With DFT (r2SCAN), we obtain for the (110) facet of tetragonal RhNbTaTi (space group P4mm, #99) (d_slab = 4.5 Å) a surface formation energy of 2.3 J m-2. With PET-OMat-S (machine-learned potential), we obtain for the (101) surface of Zr5Fe4Co (space group P4/mmm) (9.2 Å film) a surface formation energy of 2.1 J m-2. Calculations on the (010) facet of monoclinic ZnBeTe2 (space group Cm, #8) (d_slab = 8.2 Å) with HISS (remark: doubtful: it includes the strain energy of another functional's geometry) yield a surface formation energy of 0.4 J m-2. Calculations on the (100) facet of tetragonal InAg2BaSe4 (space group I-42m, #121) (d_slab = 10.8 Å) with r2SCAN+D3(BJ)-ATM+SOC (remark: doubtful: it includes the strain energy of another functional's geometry) yield a surface formation energy of 0.5 J m-2. With DFT (PBEsol), we obtain for the (010) facet of orthorhombic CsBr3 (space group Pnma, #62) (d_slab = 9.8 Å) a surface formation energy of 0.1 J m-2. Calculations on the (101) facet of tetragonal GaCuZr4 (space group P4/mcc, #124) (d_slab = 6.1 Å) with DFT (PBEsol) yield a surface formation energy of 1.8 J m-2. Calculations on the (110) facet of monoclinic Al3Ga2O8 (space group C2/m, #12) (d_slab = 14.5 Å) with HSEsol (remark: doubtful: it includes the strain energy of another functional's geometry) yield a surface formation energy of 1.8 J m-2. With DFT (PBEsol), we obtain for the (110) facet of cubic BiIrSc (space group F-43m, #216) (d_slab = 4.5 Å) a surface formation energy of 1.1 J m-2. With r2SCAN+SOC, we obtain for the (100) facet of tetragonal CuBa2N2 (space group I4/mmm, #139) (d_slab = 8.0 Å) a surface formation energy of 0.8 J m-2. Calculations on the (010) facet of monoclinic Ga2BP3 (space group Cm, #8) (d_slab = 16.3 Å) with mBEEF (remark: doubtful: it includes the strain energy of another functional's geometry) yield a surface formation energy of 0.8 J m-2. With DFT (PBEsol), we obtain for the (10-10) surface of FeB4 (space group P63/mmc) (4.9 Å film) a surface formation energy of 2.3 J m-2. With BEEF-vdW, we obtain for the (101) surface of Ti5GeSb2 (space group I4/mcm) (9.2 Å film) (remark: doubtful: it includes the strain energy of another functional's geometry) a surface formation energy of 1.5 J m-2. With DFT (PBEsol), we obtain for the (100) facet of tetragonal Al2Ga2Eu (space group I4/mmm, #139) (d_slab = 8.4 Å) a surface formation energy of 1.1 J m-2. Calculations on the (100) facet of tetragonal Al3PdSr (space group I4mm, #107) (d_slab = 8.7 Å) with HSEsol (remark: doubtful: it includes the strain energy of another functional's geometry) yield a surface formation energy of 1.1 J m-2. Calculations on the (10-10) facet of hexagonal ZnLaMg (space group P-62m, #189) (d_slab = 6.4 Å) with hybrid DFT (HSE06) (remark: doubtful: it includes the strain energy of another functional's geometry) yield a surface formation energy of 1.0 J m-2. Calculations on the (010) facet of monoclinic Si2GeN4 (space group P21/m, #11) (d_slab = 7.4 Å) with rSCAN (remark: doubtful: it includes the strain energy of another functional's geometry) yield a surface formation energy of 2.7 J m-2.